First-principles data

Crystal	Theory	Remark	E$_{f}$ (vs. CH$_{4}$(g), H$_{2}$(g)) [eV]
cyclo[C(CCH$_{2}$)CCHCHCH]/CsCl-type RuSi(110) (Ru/Si termination)	r²SCAN+rVV10//rev-vdW-DF2	the same calculation in rev-vdW-DF2 missed its lab check	8.71